Computed values

orthorhombic MgZnYSi₂ (space group Pmmm, orthorhombic) by AM05 (remark: doubtful: it includes the strain energy of another functional's geometry) => formation energy referenced to the P4/mmm phases of Mg₂YSi₂ and Zn₂YSi₂ -14.72 meV/atom